First-principles data

Task: estimate the DD-RSH-CAM result for neutral Li in an interstitial position (Li_i) in Engel's salt (KMgH9C2O10) (cell size N_atoms = 46) (remark: doubtful).
Answer: calculated maximum bandgap in the neighbourhood of the Fermi energy 5.418 eV

Task: estimate the PBEsol result for an Au atom occupying a Sn lattice site (AuSn) in Sr2PbO4-type Cd2SnO4 (site fraction 1/4).
Answer: calculated maximum bandgap in the neighbourhood of the Fermi energy 0.446 eV and calculated energy separation between the highest filled and lowest empty states 0.000 eV

Q: What does LDA give for a Hg atom occupying a Ga lattice site (HgGa) in GaAl2Sb3 (Cc) (site fraction 1/6)?
A: The calculated maximum bandgap in the neighbourhood of the Fermi energy is 0.618 eV and the calculated energy separation between the highest filled and lowest empty states is 0.000 eV.

Q: What does B3LYP give for a neutral Ru-on-Na antisite defect (RuNa) in NaSr2RuO6 (P2_1/c) (cell size N_atoms = 40)?
A: The calculated maximum bandgap in the neighbourhood of the Fermi energy is 1.672 eV, the calculated energy separation between the highest filled and lowest empty states is 1.672 eV, the net spin magnetic moment per cell is 11 Bohr magnetons and the maximum local spin moment is 1.721 Bohr magnetons.

Task: estimate the RS-DDH result for CdZn5S4Se2 (Pm).
Answer: calculated maximum bandgap in the neighbourhood of the Fermi energy 2.821 eV and calculated energy separation between the highest filled and lowest empty states 2.821 eV

Task: estimate the RS-DDH result for Mn substituting for Ni in Ni2SiO4 (Fd-3m) (1 in 8).
Answer: calculated maximum bandgap in the neighbourhood of the Fermi energy 2.817 eV, calculated energy separation between the highest filled and lowest empty states 2.817 eV, net spin magnetic moment per cell 19 Bohr magnetons and maximum local spin moment 4.530 Bohr magnetons

Task: estimate the B1WC result for GaAlS2Se (Cm).
Answer: calculated maximum bandgap in the neighbourhood of the Fermi energy 2.856 eV and calculated energy separation between the highest filled and lowest empty states 2.856 eV

Task: estimate the PBEsol result for RbMgRhCl6 (P312).
Answer: calculated maximum bandgap in the neighbourhood of the Fermi energy 1.911 eV and calculated energy separation between the highest filled and lowest empty states 1.911 eV